{"compound": "hexagonal Ca3Si2SnSr3", "space_group": "P-62c", "method": "CAM-B3LYP", "remark": "doubtful: it includes the strain energy of another functional's geometry", "mixing energy relative to SrCaSn and SrCaSi in the P-62m structure [meV/atom]": -1.639}
{"compound": "hexagonal Ca6Si5SnSr6", "space_group": "P-6", "method": "r2SCAN meta-GGA", "mixing energy relative to SrCaSn and SrCaSi in the P-62m structure [meV/atom]": 5.960}